compound; symmetry; system; method; remark; result
N(CH3)3 loss from AlH2(N(CH3)3)* to give AlH2* + N(CH3)3* on iridium (111); -; -; rev-vdW-DF2; this method missed its lab check; activation barrier from the adsorbed reactant 1.49 eV
α-cristobalite SiO2(101) surface with a single-silanol density of 4.9 nm⁻²; -; reaction O-H* + VO(OiPr)3 → O-VO(OiPr)2* + iPrOH (first ligand exchange), surface cell area 1.63 nm²; r2SCAN+rVV10; -; "H-O distance at the transition state (a bond that the reaction forms) 1.10 Å; V-O distance at the transition state (a bond that the reaction forms) 2.28 Å; O-H distance at the transition state (a bond that the reaction breaks) 1.33 Å; V-O distance at the transition state (a bond that the reaction breaks) 1.94 Å; lower bound on the transition state's imaginary frequency 395 cm-1"
Si substituting for Al at the Σ7 (321)[-111] symmetric tilt grain boundary in CsCl-type NiAl; -; one solute atom per 0.92 nm²; RPBE; not checked against measurements; Rice-Wang change in the work of separation per solute atom (negative if embrittling) (solute at its most stable site on either fracture surface) -0.02 eV
β-ZrF4(100) plus one ZrF4 formula unit; -; reaction Zr* + 4 F* + 4 Al(CH3)3(g) → Zr(CH3)4(g) + 4 AlF(CH3)2(g) at the added Zr atom (originally bonded to 6 F), surface unit cell of 1.54 nm²; RPBE//r2SCAN+rVV10; r2SCAN+rVV10 missed its lab check on which materials etch; overall reaction energy per atom removed 1.33 eV
the gas-phase dissociative electron attachment e⁻ + SiF2I → SiFI⁻ + F; -; -; ωB97M-V//ωB97X-D3(BJ); not checked against measurements; thermochemical threshold energy at 0 K 3.43 eV
tetragonal (P42/nmc) ZrO2 with Y on 6.25% of the cation sites and compensating vacancies on 1.56% of the O sites, with the dopants filling adjacent cation planes in turn, normal to the polar phase's b axis; -; stress-free, Zr30Y2O63 cell; HSE06 on r2SCAN+rVV10 geometries; the same calculation in r2SCAN+rVV10 missed its lab check; energy relative to the polar Pca21 phase 10.7 meV per formula unit
perovskite SrTiO3 with 1 Mg for Sr in 4 formula units; -; stress-free, space group Pm, pseudocubic axes a ≤ b ≤ c, single domain at 0 K and fixed strain; PBEsol; "the same calculation in r2SCAN+rVV10 missed its lab check; the cell is polar, so this may be a frozen ferroelectric's response; omits the quantum motion that keeps real SrTiO3 non-polar"; "mean static permittivity 66.6; static permittivity along a 63.2; static permittivity along b 112; static permittivity along c 24.8"
HfO2/SiO2 (Al-doped) on Si(001); -; "O atom (bonded to 2 Si at 1.61 to 1.62 Å with an angle of 132°; 2.9 Å into the amorphous SiO2 from the Si/SiO2 interface at the channel's upper face) in a stack"; HSE06; one small model of the interface; intrinsic-atomic-orbital (IAO) charge of O (ground state) -0.94 e
the gas-phase reaction InH3 → InH2 + H; -; -; PBE0-D3(BJ); -; "In-H distance to the leaving ligand in the reactant 1.725 Å; total Wiberg-Mayer bond order to the leaving ligand 0.94; relaxed force constant of the bond that breaks 189 N/m; Bader charge on the leaving ligand in the reactant -0.37 e; electronic dissociation energy to unrelaxed fragments 303 kJ/mol"
gas-phase dissociation SiCl3(OiPr) → SiCl3 + OiPr; -; -; PBE0-D3(BJ)//ωB97X-D3(BJ); not checked against measurements; bond dissociation energy at 0 K 4.82 eV
monoclinic ZrO2; P21/c; interstitial H, charge 0, spin 1/2, about C1 symmetry, nucleus: Zr with 7 O at 2.13 to 2.26 Å and 1 H at 2.36 Å, with the most spin; HSE06; "hardly checked against measurements for such a metal; this charge is never the stable one; much of the isotropic part may be the PAW potential's error; the isotropic part is numerically unsure by about 3 MHz; the orbital term is left out, and may be large; the isotropic part lacks core polarization"; isotropic ⁹¹Zr hyperfine coupling a 61.4 MHz
InGaZnO4 in a low-density amorphous state at 5.24 g/cm³; -; "Ga atom (bonded to 4 O; 2.46 Å from the defect) at interstitial H (charge -1; as a hydroxyl; nearest metals Ga at 2.5 Å, Zn at 2.5 Å, In at 2.7 Å, Zn at 3.0 Å and In at 3.1 Å)"; HSE06 on r2SCAN geometries; "such values missed their lab check; a learned potential made the glass; it may ionize in a larger cell; metals trap two of the electrons, and in HSE06 such forms are almost never as stable as charge +1; includes a lasting rearrangement of the glass"; quadrupole coupling C_Q of ⁷¹Ga -13.3 MHz
Ti(NH)F(ads) → Ti(NH)(ads) + F(ads) on TiN(100) with mixed N/Ti termination; -; -; rev-vdW-DF2; this method missed its lab check; activation barrier from the adsorbed reactant 2.07 eV
an isolated pair of neutral C and Rh atoms; -; lowest electronic state found, relative to the separate atoms; scalar-relativistic CCSD(T); not checked against measurements; "interaction energy (0.45 Å apart) 750.7 eV; interaction energy (0.5 Å apart) 557.5 eV; interaction energy (0.6 Å apart) 317.2 eV; interaction energy (0.7 Å apart) 176.1 eV; interaction energy (0.8 Å apart) 94.93 eV; interaction energy (0.9 Å apart) 49.89 eV"
an Al dangling bond (backed by three N) near the interface of Si3N4 on the polar faces of Al0.25Ga0.75N; -; 0.7 Å into the Al0.25Ga0.75N from interface 1, the metal face, (0001), of Al0.25Ga0.75N against Si3N4, total charge 0, reaction: Al-H + H′2 → Al-H′ + HH′; r²SCAN; "one path at one site in one model; not checked against measurements"; reaction energy (final less initial state) 0.00 eV
gas-phase dissociation AlMeEt⁺ → AlEt⁺ + CH3; -; -; ωB97M-V//ωB97X-D3(BJ); not checked against measurements; dissociation energy at 0 K 3.29 eV